{"compound": "Ag7Cu", "space_group": "Cmmm", "system": "(100) surface, thickness t = 11.7 Å", "method": "DFT-PBEsol", "γ_surf [J/m²]": 1.23}
{"compound": "AuInTe2", "space_group": "I-42m", "system": "(001) surface, thickness t = 20.7 Å", "method": "HSEsol", "remark": "doubtful: it includes the strain energy of another functional's geometry", "γ_surf [J/m²]": 0.06}
{"compound": "Pb3Sn3S2Se4", "space_group": "P-3m1", "system": "(10-10) surface, 3.6 Å film", "method": "vdW-DF3-opt1", "remark": "doubtful: it includes the strain energy of another functional's geometry", "γ_surf [J/m²]": 0.57}
{"compound": "tellurium", "space_group": "P3_121", "system": "(0001) surface, thickness t = 9.9 Å", "method": "PET-OMAD-S (machine-learned potential)", "γ_surf [J/m²]": 0.43}
{"compound": "Cu2InAlS4", "space_group": "I-42m", "system": "(100) surface, thickness t = 13.5 Å", "method": "vdW-DF3-opt1", "remark": "doubtful: it includes the strain energy of another functional's geometry", "γ_surf [J/m²]": 0.95}
{"compound": "chromia", "space_group": "Immm", "system": "(010) surface, thickness t = 7.7 Å", "method": "PBEsol+U", "remark": "not the ground state; doubtful: it includes the strain energy of another functional's geometry", "γ_surf [J/m²]": 1.30}
{"compound": "NiGeP3", "space_group": "Cc", "system": "(010) surface, thickness t = 10.6 Å", "method": "DFT-HSE06", "remark": "doubtful: it includes the strain energy of another functional's geometry", "γ_surf [J/m²]": 0.66}
{"compound": "MgLaCu2", "space_group": "P6_3/mmc", "system": "(10-10) surface, thickness t = 4.0 Å", "method": "DFT-r2SCAN", "γ_surf [J/m²]": 1.29}
{"compound": "YAgCuIn", "space_group": "F-43m", "system": "(110) surface, thickness t = 9.5 Å", "method": "DFT-r2SCAN", "γ_surf [J/m²]": 1.20}
{"compound": "Hf5Fe4Pd", "space_group": "P4/mmm", "system": "(101) surface, 12.1 Å film", "method": "PET-OMat-S (machine-learned potential)", "γ_surf [J/m²]": 2.26}
{"compound": "NiAs-type cobalt monoantimonide", "space_group": "P6_3/mmc", "system": "(11-20) surface, thickness t = 7.6 Å", "method": "DFT-PBEsol", "γ_surf [J/m²]": 1.59}
{"compound": "La2Ni3", "space_group": "Cmce", "system": "(110) surface, thickness t = 6.6 Å", "method": "vdW-DF", "remark": "doubtful: it includes the strain energy of another functional's geometry", "γ_surf [J/m²]": 1.29}
{"compound": "Mg5Ni", "space_group": "P4/mmm", "system": "(110) surface, thickness t = 4.4 Å", "method": "PET-MAD-S 1.6 (machine-learned potential)", "γ_surf [J/m²]": 0.90}
{"compound": "NbMoN", "space_group": "P4/nmm", "system": "(110) surface, thickness t = 8.7 Å", "method": "DFT-r2SCAN", "γ_surf [J/m²]": 2.40}
{"compound": "VNi2Ga", "space_group": "I4/mmm", "system": "(100) surface, 7.8 Å film", "method": "DFT-PBEsol", "γ_surf [J/m²]": 2.14}
{"compound": "CaPdCuGa", "space_group": "R3m", "system": "(11-20) surface, thickness t = 12.8 Å", "method": "r2SCAN+SOC", "remark": "doubtful: it includes the strain energy of another functional's geometry", "γ_surf [J/m²]": 1.15}
{"compound": "YCrO4", "space_group": "I41/amd", "system": "(110) surface, 5.0 Å film", "method": "PET-OMat-S (machine-learned potential)", "γ_surf [J/m²]": 0.60}
{"compound": "Ca2Bi3", "space_group": "C2/m", "system": "(110) surface, thickness t = 12.0 Å", "method": "DFT-HSE06", "remark": "doubtful: it includes the strain energy of another functional's geometry", "γ_surf [J/m²]": 0.39}
{"compound": "RuCoCu2Al5", "space_group": "Imm2", "system": "(010) surface, thickness t = 18.5 Å", "method": "DFT-r2SCAN", "remark": "doubtful: it includes the strain energy of another functional's geometry", "γ_surf [J/m²]": 1.46}
{"compound": "KHSe3", "space_group": "P-1", "system": "(100) surface, 18.9 Å film", "method": "BEEF-vdW", "remark": "doubtful: it includes the strain energy of another functional's geometry", "γ_surf [J/m²]": 0.19}
{"compound": "Au3In4Bi3", "space_group": "P3m1", "system": "(11-20) surface, thickness t = 6.7 Å", "method": "r2SCAN+SOC", "remark": "doubtful: it includes the strain energy of another functional's geometry", "γ_surf [J/m²]": 0.39}
{"compound": "Mg2Zn2Al", "space_group": "P4/mbm", "system": "(100) surface, thickness t = 9.9 Å", "method": "N12", "γ_surf [J/m²]": 1.16}
{"compound": "Li2CaAg2As2", "space_group": "R-3m", "system": "(10-11) surface, thickness t = 7.5 Å", "method": "r2SCAN+SOC", "remark": "doubtful: it includes the strain energy of another functional's geometry", "γ_surf [J/m²]": 0.84}
{"compound": "BaScIrO6", "space_group": "P312", "system": "(11-20) surface, thickness t = 10.6 Å", "method": "DFT-r2SCAN", "γ_surf [J/m²]": 0.65}
{"compound": "Ti4Al", "space_group": "Imma", "system": "(100) surface, thickness t = 4.4 Å", "method": "DFT-HSE06", "remark": "doubtful: it includes the strain energy of another functional's geometry", "γ_surf [J/m²]": 2.05}
{"compound": "Mg2HgZn2Se5", "space_group": "I-4m2", "system": "(100) surface, 8.3 Å film", "method": "r2SCAN+SOC", "remark": "doubtful: it includes the strain energy of another functional's geometry", "γ_surf [J/m²]": 0.40}
{"compound": "V2AgO6", "space_group": "P-1", "system": "(100) surface, thickness t = 10.4 Å", "method": "DFT-PBEsol", "γ_surf [J/m²]": 0.38}
{"compound": "Au3Zn", "space_group": "P-6m2", "system": "(11-20) surface, thickness t = 7.3 Å", "method": "DFT-HSE06", "remark": "doubtful: it includes the strain energy of another functional's geometry", "γ_surf [J/m²]": 0.95}
{"compound": "SrMgGe", "space_group": "Pnma", "system": "(001) surface, thickness t = 8.5 Å", "method": "r2SCAN+D3(BJ)", "γ_surf [J/m²]": 0.89}
{"compound": "Ba2SnBi2", "space_group": "Immm", "system": "(001) surface, thickness t = 15.3 Å", "method": "DFT-HSE06", "remark": "doubtful: it includes the strain energy of another functional's geometry", "γ_surf [J/m²]": 0.67}
{"compound": "VMoP2", "space_group": "P-3m1", "system": "(10-10) surface, thickness t = 8.1 Å", "method": "DFT-PBEsol", "γ_surf [J/m²]": 1.95}
{"compound": "fcc aluminum", "system": "(001) surface, thickness t = 10.0 Å", "method": "rSCAN", "remark": "doubtful: it includes the strain energy of another functional's geometry", "γ_surf [J/m²]": 1.02, "measured": "Al (fcc, Fm-3m): mean surface energy = 1.169 J/m² (polycrystal, ultrasonic measurement)"}